DFT results

gas-phase reaction Al(CH3CH(CH2)CH3)2(Me-amd) → Al(CH3CH(CH2)CH3)2 + Me-amd, Me-amd: N,N'-dimethylacetamidinate by a collision-limit estimate on CCSD(T)//PBE0-D3(BJ) with Lindemann falloff (remark: not checked against measurements; the program warned about an electronic state) => log10 of the upper limit to the rate constant in s⁻¹ at 300 °C in 100 Pa of N2 -27.2
the gas-phase reaction cyclo[CH(CH3)CH2CH2CH2CH2] → cyclo[C(CH3)CH2CH2CH2CH2] + H by a collision-limit estimate on r2SCAN-D4//PBE0-D3(BJ) with Lindemann falloff (remark: not checked against measurements) => log10 of the upper limit to the rate constant in s⁻¹ at 300 °C in 100 Pa of N2 -15.7
gas-phase reaction ScCl3 → ScCl2 + Cl by a collision-limit estimate on CCSD(T)//PBE0-D3(BJ) with Lindemann falloff (remark: not checked against measurements) => log10 of the upper limit to the rate constant in s⁻¹ at 300 °C in 100 Pa of N2 -31.2
the gas-phase reaction MoOI4 → MoOI3 + I by a collision-limit estimate on r2SCAN-D4//PBE0-D3(BJ) with Lindemann falloff (remark: not checked against measurements) => log10 of the upper limit to the rate constant in s⁻¹ at 300 °C in 100 Pa of N2 4.9
the gas-phase reaction cyclo[C(CH2CH3)(SiI3)CHCHCHCH] → cyclo[C(CH2CH3)(SiI2)CHCHCHCH] + I by a collision-limit estimate on CCSD(T)//PBE0-D3(BJ) with Lindemann falloff (remark: not checked against measurements) => log10 of the upper limit to the rate constant in s⁻¹ at 300 °C in 100 Pa of N2 -9.3
gas-phase reaction Ir(acac)(CO)2 → Ir(acac)(CO) + CO, acac: acetylacetonate by a collision-limit estimate on r2SCAN-D4//PBE0-D3(BJ) with Lindemann falloff (remark: not checked against measurements) => log10 of the upper limit to the rate constant in s⁻¹ at 300 °C in 100 Pa of N2 -9.9
the gas-phase reaction CH3N(CH3)CHCH2 → CH3NCHCH2 + CH3 by a collision-limit estimate on ωB97M(2)//PBE0-D3(BJ) with Lindemann falloff (remark: not checked against measurements) => log10 of the upper limit to the rate constant in s⁻¹ at 300 °C in 100 Pa of N2 -8.2
the gas-phase reaction Pt(CH3)2(cod) → Pt(CH3)2 + cod, cod: 1,5-cyclooctadiene by a collision-limit estimate on r2SCAN-D4//PBE0-D3(BJ) with Lindemann falloff (remark: not checked against measurements) => log10 of the upper limit to the rate constant in s⁻¹ at 300 °C in 100 Pa of N2 -1.4
gas-phase reaction SiBr3N(CH3)2 → SiBr2N(CH3)2 + Br by a collision-limit estimate on r2SCAN-D4//PBE0-D3(BJ) with Lindemann falloff (remark: not checked against measurements) => log10 of the upper limit to the rate constant in s⁻¹ at 300 °C in 100 Pa of N2 -15.7
the gas-phase reaction RuCp2 → Ru(cyclo[CCHCHCHCH])Cp + H by a collision-limit estimate on CCSD(T)//PBE0-D3(BJ) with Lindemann falloff (remark: not checked against measurements) => log10 of the upper limit to the rate constant in s⁻¹ at 300 °C in 100 Pa of N2 -25.5
gas-phase reaction IrH(CO)4 → Ir(CO)4 + H by a collision-limit estimate on ωB97M(2)//PBE0-D3(BJ) with Lindemann falloff (remark: not checked against measurements) => log10 of the upper limit to the rate constant in s⁻¹ at 300 °C in 100 Pa of N2 -12.4
the gas-phase reaction MoHCp(CO)3 → MoH(CO)3 + Cp by a collision-limit estimate on r2SCAN-D4//PBE0-D3(BJ) with Lindemann falloff (remark: not checked against measurements) => log10 of the upper limit to the rate constant in s⁻¹ at 300 °C in 100 Pa of N2 -21.6
gas-phase reaction WOF → WO + F by a collision-limit estimate on ωB97M-V//PBE0-D3(BJ) with Lindemann falloff (remark: not checked against measurements; spin-orbit coupling is treated only roughly; a ground state's spin is unsure) => log10 of the upper limit to the rate constant in s⁻¹ at 300 °C in 100 Pa of N2 -41.2
gas-phase reaction HfCl4 → HfCl3 + Cl by a collision-limit estimate on r2SCAN-D4//PBE0-D3(BJ) with Lindemann falloff (remark: not checked against measurements) => log10 of the upper limit to the rate constant in s⁻¹ at 300 °C in 100 Pa of N2 -28.9
gas-phase reaction SiBr2 → SiBr + Br by a collision-limit estimate on PBE0-D3(BJ) with Lindemann falloff (remark: not checked against measurements) => log10 of the upper limit to the rate constant in s⁻¹ at 300 °C in 100 Pa of N2 -22.6
gas-phase reaction Al(CH3)I2 → AlI2 + CH3 by a collision-limit estimate on r2SCAN-D4//PBE0-D3(BJ) with Lindemann falloff (remark: not checked against measurements) => log10 of the upper limit to the rate constant in s⁻¹ at 300 °C in 100 Pa of N2 -10.5